Computed values

Within ωB97X-D3(BJ), gaseous MgBr(NH2)⁻ (doublet, anion of: amidobromomagnesium) is found to have a Mg-Br distance of 2.486 Å, a Mg-N distance of 1.945 Å and a Br-Mg-N angle of 116 degrees.